[DFT (PBEsol)] In4SeS3 [No. 6]: mean nearest-neighbour (NN) distance of sulfur for a coordination number of 3 = 2.560 Å, mean nearest-neighbour (NN) distance of selenium for a coordination number of 3 = 2.669 Å
[PBE+D3(BJ)] P2S3 [No. 12]: mean nearest-neighbour (NN) distance of sulfur for a coordination number of 3 = 2.349 Å
[PBE+D3(BJ)] Mo3Se2S4 [No. 1]: mean nearest-neighbour (NN) distance of sulfur for a coordination number of 3 = 2.398 Å
[PBE+D3(BJ)] Pt2SSe3 [No. 10]: mean nearest-neighbour (NN) distance of sulfur for a coordination number of 3 = 2.423 Å